Computed values

Ga5N3Sb2 in R3m, No. 160
functional: PET-OMAD-S (machine-learned potential)
E_f: -0.23 eV per atom

Ni7PtSn8 in P-3m1, No. 164, -2.25% uniaxial strain along [1-100], other dimensions held
functional: HISS
DOS within ~0.4 eV of E_F: 0.320 states/eV per atom
total energy per atom referenced to zero strain: 5.356 meV atom⁻¹
longitudinal stress in uniaxial tension (+) or compression (−): -4.549 GPa

CoPt7 in Fm-3m, No. 225
functional: SevenNet-0 (machine-learned potential)
E_f: -0.02 eV per atom

Ta2Ir5Co in Amm2, +1% biaxial strain in the (001) plane
functional: PET-OMat-S (machine-learned potential)
total energy per atom referenced to zero strain: 5.356 meV atom⁻¹
average in-plane stress (σ_xx + σ_yy)/2 (tensile > 0): 5.766 GPa

Fe2CoPt3 in Cmmm, No. 65, at 10 GPa
functional: r2SCAN
atomic volume: 13.2 Å^3/atom

UCoGa5 in P4/mmm, No. 123, +1% uniaxial strain along [001]
functional: r2SCAN
remark: without LO-TO splitting
highest phonon wavenumber at q = 0 (without LO–TO splitting): 261 1/cm

CsNaMgCdBi2 in Pmm2, No. 25
functional: r2SCAN
E_f: -0.47 eV per atom

C4H16Cl6N2Pt in Immm, No. 71, -1.6% uniaxial strain along [100]
functional: B3LYP
theoretical lowest direct band-gap energy E_dir: 3.910 eV